Computed values

Mo₃NbAs₆ (Cm), neutral niobium-on-molybdenum antisite defect (Nb_{Mo}) (next to 6 As), 30-atom cell; DFT-r2SCAN; mean outward shift of the defect site's first shell of neighbours 0.035 Å; largest shift of a host atom 0.064 Å
NiCo₈B₂Si₄ (I-42m), neutral boron monovacancy (V_{B}), 30-atom cell; DFT-r2SCAN; mean outward shift of the defect site's first shell of neighbours -0.002 Å; largest shift of a host atom 0.032 Å
SnPbS₂ (P-1), neutral lead monovacancy (V_{Pb}), 32-atom cell; DFT-r2SCAN; mean outward shift of the defect site's first shell of neighbours 0.137 Å
Al₈Ca₃Ba (R3m), neutral aluminum monovacancy (V_{Al}) (site 3 of 4), 48-atom cell; DFT-r2SCAN; mean outward shift of the defect site's first shell of neighbours 0.096 Å; largest shift of a host atom 0.180 Å
Fe₈Sc₃Mg (R3m), neutral iron monovacancy (V_{Fe}) (site 2 of 4), 36-atom cell; DFT-PBEsol; mean outward shift of the defect site's first shell of neighbours 0.017 Å; largest shift of a host atom 0.066 Å
Heusler MnNi2Sb (Fm-3m), neutral Mn-on-Ni antisite, 32-atom cell; DFT-PBEsol; mean outward shift of the defect site's first shell of neighbours 0.003 Å; largest shift of a host atom 0.024 Å
Cd₅S₃Se₂ (C2), neutral cadmium monovacancy (V_{Cd}) (site 1 of 3), 30-atom cell; DFT-r2SCAN; mean outward shift of the defect site's first shell of neighbours -0.421 Å; largest shift of a host atom 0.903 Å
Al₂Co₄NbTi (P-4m2), neutral niobium monovacancy (V_{Nb}), 32-atom cell; DFT-r2SCAN; mean outward shift of the defect site's first shell of neighbours -0.056 Å; largest shift of a host atom 0.270 Å
WSTe (Cm), neutral Te-on-S antisite (site 4 of 4), 24-atom cell; r2SCAN+rVV10; mean outward shift of the defect site's first shell of neighbours 0.081 Å; largest shift of a host atom 0.149 Å
In4Ga2P3As3 (P-4m2), neutral In-on-As antisite (next to 4 Ga), 24-atom cell; DFT-r2SCAN; mean outward shift of the defect site's first shell of neighbours 0.133 Å; largest shift of a host atom 0.140 Å
ferropseudobrookite (Ti₂FeO₅), neutral iron monovacancy (V_{Fe}), 48-atom cell; DFT-r2SCAN; mean outward shift of the defect site's first shell of neighbours 0.100 Å; largest shift of a host atom 0.162 Å
Al₆Ni₄CoRh (Pmm2), neutral nickel monovacancy (V_{Ni}) (site 4 of 4), 24-atom cell; DFT-r2SCAN; mean outward shift of the defect site's first shell of neighbours -0.065 Å; largest shift of a host atom 0.086 Å
GdH₂O₂Cl (P2₁/m), neutral chlorine monovacancy (V_{Cl}), 24-atom cell; DFT-PBEsol; mean outward shift of the defect site's first shell of neighbours 0.016 Å; largest shift of a host atom 0.098 Å
Al₃NAsSb (Cm), neutral nitrogen monovacancy (V_{N}) (site 1 of 2), 36-atom cell; DFT-PBEsol; mean outward shift of the defect site's first shell of neighbours -0.058 Å; largest shift of a host atom 0.791 Å
Cd2Zn5S6Te (R3m), neutral Zn vacancy (site 2 of 5), 42-atom cell; DFT-r2SCAN; mean outward shift of the defect site's first shell of neighbours 0.056 Å; largest shift of a host atom 0.172 Å
MnRaTeO₆ (P312), neutral oxygen monovacancy (V_{O}), 27-atom cell; DFT-r2SCAN; mean outward shift of the defect site's first shell of neighbours 0.002 Å; largest shift of a host atom 0.206 Å
Ni₃PtSr₂Ge₄ (P-4m2), neutral germanium monovacancy (V_{Ge}) (site 1 of 3), 30-atom cell; DFT-r2SCAN; mean outward shift of the defect site's first shell of neighbours 0.095 Å; largest shift of a host atom 0.151 Å
TlLi₂I₃ (P-4m2), neutral iodine monovacancy (V_{I}) (4-fold site), 48-atom cell; DFT-r2SCAN; mean outward shift of the defect site's first shell of neighbours 0.679 Å; largest shift of a host atom 0.680 Å
MnSb₄Se₇ (C2/m), neutral antimony monovacancy (V_{Sb}) (6-fold site), 36-atom cell; DFT-r2SCAN (remark: not the ground state); mean outward shift of the defect site's first shell of neighbours 0.028 Å; largest shift of a host atom 0.922 Å
Mo₅W₂ (I4/mmm), neutral tungsten-on-molybdenum antisite defect (W_{Mo}) (next to 8 W), 35-atom cell; DFT-r2SCAN; mean outward shift of the defect site's first shell of neighbours 0.002 Å; largest shift of a host atom 0.002 Å
La3Sc2Ge3 (P63/mcm), neutral Ge-on-Sc antisite, 32-atom cell; DFT-r2SCAN; mean outward shift of the defect site's first shell of neighbours 0.381 Å; largest shift of a host atom 0.504 Å
GaFeMnCr (F-43m), neutral chromium-on-manganese antisite defect (Cr_{Mn}), 32-atom cell; DFT-PBEsol; mean outward shift of the defect site's first shell of neighbours 0.006 Å; largest shift of a host atom 0.017 Å
Ba₂SiS₄ (Ama2), neutral barium monovacancy (V_{Ba}) (11-fold site), 28-atom cell; DFT-HSE06; mean outward shift of the defect site's first shell of neighbours -0.357 Å; largest shift of a host atom 0.507 Å
Sn₃CuSr₃ (P-1), neutral tin monovacancy (V_{Sn}) (next to 3 Cu), 28-atom cell; DFT-r2SCAN; mean outward shift of the defect site's first shell of neighbours 0.326 Å; largest shift of a host atom 0.365 Å